First-principles data

the reaction WO(OH)* → WO2* + H* on Si-terminated tetragonal WSi2(112); rev-vdW-DF2 (remark: this method missed its lab check); activation barrier from the adsorbed reactant 0.84 eV
the reaction RhCl(CO)* → Rh(CO)* + Cl* on Rh(211); optB88-vdW//rev-vdW-DF2 (remark: the same calculation in rev-vdW-DF2 missed its lab check); activation barrier from the adsorbed reactant 0.15 eV
elementary step *Mo(N(CH3)2)3 → *Mo(N(CH3)2)2 + *N(CH3)2 over the Si-terminated Mo3Si (110) facet; optB88-vdW//rev-vdW-DF2 (remark: the same calculation in rev-vdW-DF2 missed its lab check); activation barrier from the adsorbed reactant 0.50 eV
CH2CH* → CH2C* + H* on the Mo/Si-terminated (110) surface of tetragonal MoSi2; RPBE//rev-vdW-DF2; activation barrier from the adsorbed reactant 0.71 eV
the reaction CH2NH2* → CHNH2* + H* on Al/Ni-terminated NiAl(110); r2SCAN+rVV10//rev-vdW-DF2 (remark: the same calculation in rev-vdW-DF2 missed its lab check); activation barrier from the adsorbed reactant 0.66 eV
breakup of surface-bound SiClI3 into surface-bound SiI3 and Cl fragments on (021)-oriented, Si-terminated C49 TiSi2 (crystal axes chosen so that a < c < b); RPBE//rev-vdW-DF2 (remark: the path may rise further; only an estimate, as no saddle converged; further bonds break past the saddle; the reactant is unbound in this method, so this means little); activation barrier from the adsorbed reactant 0.43 eV
CH3CHCH* -> CH3CCH* + H* on γ-TiAl(110) with Al termination; optB88-vdW//rev-vdW-DF2 (remark: the same calculation in rev-vdW-DF2 missed its lab check; the saddle is mainly another motion than the bond's breaking); activation barrier from the adsorbed reactant 0.56 eV
SiCl2* dissociation to SiCl* + Cl* over Si-terminated TiSi(210) (lattice constants b < c < a); RPBE//rev-vdW-DF2; activation barrier from the adsorbed reactant 0.17 eV; energy of the transition state relative to the gas-phase reactant -1.30 eV
bond scission of adsorbed Mo(CH3)Cl that gives Mo(CH3)* and Cl* on molybdenum (321); rev-vdW-DF2 (remark: this method missed its lab check); activation barrier from the adsorbed reactant 0.07 eV
elementary step Al(CH3)Cl2* + * → AlCl2* + CH3* on Cu(111); RPBE//rev-vdW-DF2; activation barrier from the adsorbed reactant 0.76 eV; energy of the transition state relative to the gas-phase reactant 0.61 eV
formation of Al* and CH3CH(CH2)CH3* from Al(CH3CH(CH2)CH3)* over the Al-terminated (110) facet of Al3Ti; r2SCAN+rVV10//rev-vdW-DF2 (remark: the same calculation in rev-vdW-DF2 missed its lab check); activation barrier from the adsorbed reactant 1.25 eV
dissociation of adsorbed AlHF2 into adsorbed AlF2 and H on the Al/Co-terminated CoAl(110) surface; r2SCAN+rVV10//rev-vdW-DF2 (remark: the same calculation in rev-vdW-DF2 missed its lab check; the slab's lower magnetic state isn't used); activation barrier from the adsorbed reactant 0.04 eV; energy of the transition state relative to the gas-phase reactant -3.01 eV
the reaction Ru(tmm)(CO)3* → Ru(CO)3* + tmm* on Ru(0001) precovered with 3.8 NH per nm², 1.59 nm² cell, tmm: trimethylenemethane; RPBE//rev-vdW-DF2 (remark: an adsorbed state may be short-lived; the barrier may be too high, as the path starts above the reactants' lowest state; DFT didn't follow the whole path); activation barrier from the adsorbed reactant 0.83 eV
Ta(NH3)I3* → TaI3* + NH3* on TaN(10-11) (ε phase, N-term.); RPBE//rev-vdW-DF2 (remark: only an estimate, as no saddle converged); activation barrier from the adsorbed reactant 0.54 eV
bond cleavage in Co(CH2CHCH2)* yielding Co(CH2CHCH)* and H* on the Co/Si-terminated (100) facet of CoSi decorated with Si adatoms at 15.4 nm⁻², in-plane cell area 1.17 nm²; rev-vdW-DF2 (remark: this method missed its lab check on clean surfaces' barriers; the surface itself rearranges; the layer rearranges into a higher form than its reference, and a lower one may exist; the barrier may be too low, as DFT didn't follow the whole path); activation barrier from the adsorbed reactant 1.17 eV; reverse activation barrier from the separately adsorbed products 1.18 eV
CNH2* → NH2* + C* on Ir(111); r2SCAN+rVV10//rev-vdW-DF2 (remark: the same calculation in rev-vdW-DF2 missed its lab check); activation barrier from the adsorbed reactant 1.77 eV
fragmentation of adsorbed SiHN(CH3)2 into N(CH3)2 and SiH adspecies on Si-terminated NbSi2(10-12); optB88-vdW//rev-vdW-DF2 (remark: the same calculation in rev-vdW-DF2 missed its lab check; the barrier may be too low, as DFT didn't follow the whole path); activation barrier from the adsorbed reactant 0.28 eV
the reaction SiH2F2* → SiHF2* + H* on Ni/Si-terminated NiSi(010) (axes b < a < c); r2SCAN+rVV10//rev-vdW-DF2 (remark: the same calculation in rev-vdW-DF2 missed its lab check); activation barrier from the adsorbed reactant 0.21 eV; energy of the transition state relative to the gas-phase reactant -0.85 eV
reaction AlH2(Cp)* → AlH2* + (Cp)* on Al/Rh-terminated RhAl(110); optB88-vdW//rev-vdW-DF2 (remark: the same calculation in rev-vdW-DF2 missed its lab check); activation barrier from the adsorbed reactant 0.29 eV; energy of the transition state relative to the gas-phase reactant -2.74 eV
CH3CHCH2_ad → CH3CCH2_ad + H_ad on δ-Ni2Si (100) (Ni-terminated, axes b < a < c); optB88-vdW//rev-vdW-DF2 (remark: the same calculation in rev-vdW-DF2 missed its lab check); activation barrier from the adsorbed reactant 1.07 eV; energy of the transition state relative to the gas-phase reactant -0.30 eV
the reaction Mo((CH3)3CN)2(N(CH3)2)(NH3)* → Mo((CH3)3CN)2(N(CH3)2)* + NH3* on Mo/N-terminated β-Mo2N(001); optB88-vdW//rev-vdW-DF2 (remark: the same calculation in rev-vdW-DF2 missed its lab check; the program warned about an electronic state; the barrier may be too low, as DFT didn't follow the whole path); activation barrier from the adsorbed reactant 0.16 eV
elementary step *ZnCl → *Zn + *Cl on W(110); optB88-vdW//rev-vdW-DF2 (remark: the same calculation in rev-vdW-DF2 missed its lab check; the saddle is mainly another motion than the bond's breaking); activation barrier from the adsorbed reactant 0.02 eV
bond scission of adsorbed CH3N that gives CH3* and N* on cobalt (0001); rev-vdW-DF2 (remark: this method missed its lab check); activation barrier from the adsorbed reactant 1.55 eV
the reaction HCN* → CN* + H* on Al/Sc-terminated Al3Sc(111); RPBE//rev-vdW-DF2; activation barrier from the adsorbed reactant 1.01 eV; energy of the transition state relative to the gas-phase reactant 0.12 eV
loss of one F atom from adsorbed CF2C(O)CC(CF3)O to the surface, forming CF3C(O)CC(CF)O* and F*, on Al-terminated CuAl2(001) (θ phase); optB88-vdW//rev-vdW-DF2 (remark: the same calculation in rev-vdW-DF2 missed its lab check; the surface itself rearranges); activation barrier from the adsorbed reactant 0.32 eV
AlH(N(CH3)3)* → Al(N(CH3)3)* + H* on Pt(111); r2SCAN+rVV10//rev-vdW-DF2 (remark: the same calculation in rev-vdW-DF2 missed its lab check; a pose with a barely broken bond is lower; the saddle is mainly another motion than the bond's breaking); activation barrier from the adsorbed reactant 0.00 eV
elementary step CH2NH* + * → CH2* + NH* on Ni(111); r2SCAN+rVV10//rev-vdW-DF2 (remark: the same calculation in rev-vdW-DF2 missed its lab check); activation barrier from the adsorbed reactant 0.83 eV; energy of the transition state relative to the gas-phase reactant -0.79 eV
dissociation of adsorbed SiH2N(CH3)2 into SiHN(CH3)2* and H* on Si-terminated TaSi2(10-12); RPBE//rev-vdW-DF2; activation barrier from the adsorbed reactant 0.45 eV
dissociation of adsorbed SiClF3 into SiF3* and Cl* on Si-terminated Mo5Si3(110); optB88-vdW//rev-vdW-DF2 (remark: the same calculation in rev-vdW-DF2 missed its lab check); activation barrier from the adsorbed reactant 0.54 eV; energy of the transition state relative to the gas-phase reactant 0.18 eV